First-principles data

Calculations on the (112) surface of NaAgF4 (I4/mcm) with r2SCAN+rVV10 yield a surface energy γ of 0.46 J m⁻².